## NiMn2SnO6 (P1)
hybrid DFT (HSE06) results
theoretical least direct gap: 1.82 eV
theoretical band gap with spin-orbit coupling: 1.82 eV

## Ag2NiGeS4 (P1)
hybrid DFT (HSE06) results
theoretical least direct gap: 1.90 eV

## Li5FeF8 (Cmmm)
hybrid DFT (HSE06) results
theoretical least direct gap: 5.15 eV

## VF3 (C2/c)
hybrid DFT (HSE06) results
theoretical least direct gap: 2.90 eV

## Ag3HBr4 (P21)
r²SCAN+rVV10 results
theoretical least direct gap: 1.73 eV

## Tl2HgSiTe4 (I-42m)
hybrid DFT (HSE06) results
theoretical least direct gap: 1.04 eV
theoretical band gap with spin-orbit coupling: 0.77 eV
theoretical least direct gap with spin-orbit coupling: 0.82 eV

## C14H15NO3 (P21)
r²SCAN+rVV10 results
theoretical least direct gap: 4.08 eV

## YIn2GaS6 (C2/c)
hybrid DFT (HSE06) results
theoretical least direct gap: 2.78 eV
theoretical band gap with spin-orbit coupling: 2.75 eV